Calculated properties

r²SCAN+rVV10 gives the reaction aniline → NHPh* + H* (by N-H scission) on amorphous Al2O3 with 7.2 OH per nm² (1.11 nm² cell) (remark: one patch of a glass that a learned potential made; other bonds change too; the slab has a lower form) a Bader charge of the reacting Al atom at the transition state of 2.59 e, a Bader charge of the reacting O atom at the transition state of -1.59 e, a Bader charge of the reacting N atom at the transition state of -1.40 e and a Bader charge of the reacting H atom at the transition state of 0.57 e. r²SCAN+rVV10 predicts that an O atom (bonded to C, and to Zn of the surface) of intact adsorbed acetic acid on bare amorphous InGaZnO4 (coverage 0.86 per nm²) (remark: one small patch, and a learned potential made the glass; at best metastable, as a reacted form is lower) has an O–C bond length of 1.26 Å, an O–Zn bond length to the surface of 1.99 Å and a height above the topmost non-hydrogen atom of the adsorbate-free surface of 0.2 Å. r²SCAN predicts that a Zn atom (bonded to 5 O; 2.67 Å from the defect) at interstitial H (charge +1; as a hydroxyl; nearest metals Ga at 2.4 Å, Zn at 2.7 Å, In at 2.7 Å, Ga at 2.8 Å and In at 3.0 Å) in amorphous In-Ga-Zn oxide (In:Ga:Zn = 1:2:1) (remark: not checked against measurements; a learned potential made the glass; without the cell's charged background, about 0.2 eV higher per unit of positive charge; with the core hole its sign may differ) has an initial-state Zn 1s core-level binding energy shift relative to the Zn average in the defect-free film of -0.18 eV and a ΔE_B(Zn 1s, initial state) with respect to the same site in the defect-free cell of 0.38 eV. GGA-PBEsol predicts that N incorporated on the C sublattice in rocksalt titanium carbide (Fm-3m, No. 225) (remark: not checked against measurements) has a relaxation volume of -1.3 Å³, a slope of the defect formation energy versus biaxial strain in the (001) plane (tensile positive) of 33 meV/% and a slope of defect formation energy vs. axial tensile strain, uniaxial stress in the [100] direction of 13 meV/%. TASK on r²SCAN geometries gives monoclinic β-Ga2O3 (C2/m) with 5.56% of the O atoms replaced by Cl (3.2×10²¹ cm⁻³) (periodic array of neutral dopants, site beside 3 Ga (1 of them tetrahedral), at the undoped r2SCAN lattice, no spin-orbit coupling) (remark: not checked against measurements) a n/N_D of 1. r²SCAN + defect scattering theory gives substitutional Au in copper (Fm-3m, No. 225) (remark: spin-orbit coupling would change it) a residual resistivity increase per at.% of defects, dilute limit of 0.335 μΩ cm per at.%. transition-state theory on HSE06-D3(BJ)//r²SCAN+rVV10 with a CCSD(T) cluster correction predicts that the reaction GeH4(g) + Cl* → H* + GeH3Cl(g) (exchange with a surface group; the two bonds swap partners) at a surface Si atom on (111) face of silicon capped with chlorine atoms (1.15 nm² cell) (remark: not checked against measurements) has a log10 of the number of barrier crossings per second per free site from the gas at 1 Torr, 400 °C of -14.9, a log10 of the number of barrier crossings per second per free site from the gas at 1 Torr, 600 °C of -10.9, a log10 of the number of barrier crossings per second per free site from the gas at 1 Torr, 800 °C of -8.3 and a log10 of the number of barrier crossings per second per free site from the gas at 1 Torr, 1000 °C of -6.5. r²SCAN predicts that hafnium oxide (P21/c, No. 14) (baddeleyite structure, axes a < b < c, β = 100°, in tension along [001], other stresses relaxed) has a lateral strain ε_lat parallel to [010] at 1% axial extension of -0.4 %, a lateral strain ε_lat parallel to [010] at 2.5% axial extension of -1.0 %, a lateral strain ε_lat parallel to [010] at 5% axial extension of -1.9 %, a lateral strain ε_lat parallel to [010] at 6.2% axial extension of -2.3 %, a lateral strain ε_lat parallel to [010] at 7.2% axial extension of -2.6 % and a lateral strain ε_lat parallel to [010] at 7.5% axial extension of -2.7 %. DD-r²SCAN gives B on Ga's site next to a vacancy of Ga in wurtzite GaN (P63mc) (net spin 3 μB at charge 0 and 2 μB at charge -1, in a metastable form at charge -1) (remark: the spin is unsure) a (0/-) CTL above the VBM of 1.74 eV and a (0/-) CTL below the CBM of 1.95 eV. r²SCAN+rVV10 predicts that the reaction O-H* + SiMe3(NMe2) → O-SiMe3* + HNMe2 (first ligand exchange) on Ge(100)-(2×1) with OH-Ge-Ge-H dimers, all oriented the same way along the row (1.28 nm² cell) (remark: not checked against measurements) has an adsorption energy prior to reaction, negative for binding of -0.84 eV, a reaction energy after desorption of the gaseous product, relative to the separated reactants of -0.93 eV, a reaction energy from separated reactants to adsorbed products, before desorption of -1.28 eV and an energy cost of desorbing the gaseous product from the surface of 0.35 eV. ωB97M-V//ωB97X-D3(BJ) predicts that the gas-phase dissociative ionization e⁻ + Rh(Me-amd)(CO)2 → Rh(Me-amd)(CO)⁺ + CO + 2 e⁻ (Me-amd: N,N'-dimethylacetamidinato) (remark: not checked against measurements) has a thermochemical threshold E_th(0 K) of 8.84 eV. B3LYP-D4/C-PCM predicts that the second intermediate in the aqueous cleavage of the Si-N bond of Si(NHSiH3)2(OH)-NHSiH3 (a cluster model of silicon nitride) by water (helped by F⁻) (3 further explicit waters, etchant at 1 mol/L, associative path; at this point: adduct) has a Si–N(leaving group) distance of 2.083 Å.